bare Ru(0001) surface relative to amorphous HfO₂ with 6.7 OH nm⁻², initial uptake of dichlorobis(cyclopentadienyl)hafnium after the inhibitor bis(dimethylamino)dimethylsilane (100 Pa; a full layer wherever it stays), precursor at 10 Pa | transition-state theory on rev-vdW-DF2//r2SCAN+rVV10 (no better than guessing on published processes) (remark: this method missed its lab check on sticking probabilities; first steps on ideal surfaces, not a film's selectivity; one patch of a glass that a learned potential made; the limits are for a further step that takes 1 s or no time; this approach missed its lab check on selectivity; uptake on HfO2 is rough; uptake on Ru(0001) is rough) | lower bound on log10 of the ratio of uptake rates, Ru(0001) to HfO₂, at 150 °C 1.9 | lower bound on log10 of the ratio of uptake rates, Ru(0001) to HfO₂, at 250 °C 1.0 | lower bound on log10 of the ratio of uptake rates, Ru(0001) to HfO₂, at 350 °C 0.4 | upper end of the range of log10(rate on Ru(0001) / rate on HfO₂) for uptake at 150 °C 4.2 | upper end of the range of log10(rate on Ru(0001) / rate on HfO₂) for uptake at 250 °C 2.7 | upper end of the range of log10(rate on Ru(0001) / rate on HfO₂) for uptake at 350 °C 1.7